Formula & Space group & System & Method & Result & measured \\
\hline
Co$_4$Ni$_8$Zn$_3$Ga & P4/mmm & - & DFT-r2SCAN & density 9.04 g/cm³; energy above competing phases 92 meV/atom; cohesive energy 4.04 eV/atom; states at Fermi level 0.45 per eV per atom & - \\
RbHg$_2$Cd$_2$As$_3$ & Pmmm & (013) facet & r2SCAN+rVV10 & surface energy 0.34 J/m² & - \\
Ag$_2$TaSbO$_6$ & P23 & - & r2SCAN+rVV10 & volume 13.7 Å³ per atom & - \\
SrAu$_4$S$_3$ & Pnma & - & DFT-r2SCAN & volume 22.9 Å³ per atom & - \\
Sc$_2$VON$_2$ & P2$_1$/m & NM calculation & DFT-r2SCAN & volume 10.3 Å³ per atom & - \\
strontium orthogermanate (Sr$_2$GeO$_4$) & P2$_1$/c & - & DFT-r2SCAN & density 4.96 g/cm³; energy above competing phases -51 meV/atom; cohesive energy 5.44 eV/atom & - \\
LiInSe2 & R-3m & - & DFT-r2SCAN & density 5.35 g/cm³; cohesive energy 3.24 eV/atom & LiInSe2 (orthorhombic, Pna21): density 4.47 g/cm³ \\
CoRuS$_4$ & P2$_1$/c & j: 0.44, double counting: fixed, bands: r2scan, kelvin: 600 & r2SCAN+DMFT at 600 K with J = 0.44 eV and a fixed double counting & magnetic ions' share of the states at the poorer edge of the gap by DMFT, taken as 0 if there is no gap or a wide band sets it 0.00 % & - \\
BiMg$_2$Se$_3$F & P$\bar{1}$ & - & r2SCAN+rVV10 & density 5.66 g/cm³; energy above competing phases 60 meV/atom; cohesive energy 3.73 eV/atom & - \\
Mo$_2$CoSn & P3 & - & DFT-r2SCAN & energy of formation 0.08 eV per atom & - \\
Ga3VO7 & R3m & (11-20) surface & DFT-r2SCAN & surface energy 1.56 J/m² & - \\
Ta$_3$N$_3$SeS$_2$ & Pmmn & (001) facet, atoms: as cut, against: water & DFT-r2SCAN & semilocal ionisation energy 6.71 eV; semilocal electron affinity 5.75 eV & - \\
FeScSb2O6 & P21/c & - & r2SCAN+U+rVV10 & volume 13.6 Å³ per atom & - \\
La5Al12 & I-4m2 & - & the RPA on the volume (on r2SCAN's orbitals) & volume by the RPA 23.87 Å³ per atom & - \\
Nb$_2$VO$_5$ & C2/c & - & r2SCAN+U & net moment 0.00 μB per atom & - \\
BeSc$_3$C$_2$F$_3$ & P6$_3$mc & - & DFT-r2SCAN & energy of formation -2.21 eV per atom & - \\
Na2Ti7V2TcO22 & R-3 & transition: Néel & HSE06 fit to orders & Curie-Weiss temperature by the fit to orders in HSE06 -782 K & - \\
RbOCN & Pbcm & (112) surface & r2SCAN+rVV10 & surface energy 0.27 J/m² & - \\
MnCo$_{20}$Al$_2$B$_7$ & Fm$\bar{3}$m & - & DFT-r2SCAN & volume 9.5 Å³ per atom & - \\
MoSi$_3$ & P4$_2$/mnm & - & DFT-r2SCAN & energy of formation 0.12 eV per atom & - \\
Hf6MnCo9Si2 & P-3m1 & - & DFT-r2SCAN & density 11.62 g/cm³; cohesive energy 5.61 eV/atom; states at Fermi level 0.58 per eV per atom & - \\
ScIn3O6 & P-1 & - & DFT-r2SCAN & volume 12.1 Å³ per atom & - \\
Co$_2$Rh$_4$Be$_2$Al$_3$ & I4/mmm & - & DFT-r2SCAN & shear modulus 116 GPa; Young's modulus 293 GPa & - \\
Li$_2$FeN$_2$ & Ibam & (010) facet & DFT-PBEsol & surface energy 0.73 J/m² & - \\